Simulation summary

According to HSE, t-barium tetrafluorostannate has a calculated lowest direct bandgap of 4.51 eV.
At the r²SCAN level, NaNiF₅ [C2/c, monoclinic] shows a volume of 12.5 Å^3/atom.
At the GGA-PBEsol level, Pb5Sn4Te10 [C2/m] shows a ΔHf of -0.28 eV/atom.
According to HSE, LaGaGeO5 [Pbam] has a calculated lowest direct bandgap of 5.13 eV.
According to r²SCAN, Ca₂PtGe [Amm2, orthorhombic] has a volume of 24.8 Å^3/atom.
According to HSE06+D3, Zn₂ZrON₂ [R3m, rhombohedral] has a magnetic moment per atom of 0.00 μB/atom.
According to r2SCAN+rVV10, BiIO₆ [R3, rhombohedral] has an energy per unit area required to peel a layer from the bulk of 15.1 meV/Å^2.
According to GGA-PBE, Heusler LaAg₂In has a calculated E_gap of 0.00 eV.
According to r²SCAN, h-magnesium oxide [P6₃/mmc, hexagonal] has a ΔHf of -2.91 eV/atom. Measurements on MgO (NaCl type, Fm-3m) find a formation enthalpy of -601.7 kJ/mol, or -3.118 eV/atom (298 K).
At the r²SCAN level, HoRuSi [Pnma, orthorhombic] shows a volume of 17.6 Å^3/atom.
At the GGA-PBE level, the (110) face of BaCu₂ [Fd3̄m, cubic] shows a specific surface energy of 0.14 J m⁻².
According to the study of a defect (r2SCAN, against HSE06's band edges), the Vac_O defect in calcium gallate [Cmcm, orthorhombic] has a defect formation enthalpy at mid-gap EF under the growth conditions most favourable to the defect of -0.74 eV.